DFT results

| formula | space group | system | functional | result |
|---|---|---|---|---|
| Na4BaTi2Si10B2O30 | P-1 | - | r²SCAN | modulus of elasticity in shear 52 GPa; Young's modulus E 129 GPa |
| 1T-HfS₂ | - | orbitals: Hf S | r2SCAN+D3 | calculated offset of the lowest direct gap above the band gap Eg in a free-standing single layer 0.76 eV; ionisation energy of a free-standing layer 6.71 eV; work function difference ΔΦ between the two faces of a free-standing layer 0.00 eV; calculated ΔEg (free-standing 1L − bulk) 0.31 eV; net sheet magnetisation of a free-standing layer 0 μB per nm² |